compound & case & theory & remark & free energy of the sixth transition state (Ge-N bond breaking) relative to the isolated reactants at 25 °C [kJ/mol] \\
\hline
H$_{2}$O$_{2}$-induced Ge–N bond breaking without O–O dissociation at an oxidized germanium nitride surface in water (cluster model: GeF$_{3}$-NHGe(OH)$_{3}$) & 3 further explicit waters, etchant at 1 mol/L, associative path & ωB97M-V/SMD//B3LYP-D4 & this method missed its lab check; no saddle was found, so a constrained structure stands in for it & 3.5 \\